A (10-10) slab of Sc3ZnAl3Ge2 (P-62m) (17.6 Å thick film) was studied in v2-sregTM, where its work function equals 3.44 eV.